{"compound": "monoclinic Ag₂HgGeTe₃Se", "space_group": "#8", "method": "r2SCAN + spin-orbit coupling", "remark": "The undoped crystal's own electrons and holes change the coefficient by 10 μV/K or more up to 10¹⁸ per cm³ at 300 K, up to 10¹⁹ at 600 K and up to 10²⁰ at 900 K, and the second set's often at heavier doping and lower temperature too. Those values, of which some even have their sign reversed, hang on the gap, and on giving electrons and holes the same relaxation time. r2SCAN usually makes a gap too narrow. HSE06 gives these bands a gap of 0.38 eV", "undoped conductivity over relaxation time (third, 300 K) [×10¹⁸ per Ω m s]": 0.12, "undoped conductivity over relaxation time (third, 600 K) [×10¹⁸ per Ω m s]": 0.91, "undoped conductivity over relaxation time (third, 900 K) [×10¹⁸ per Ω m s]": 2.6}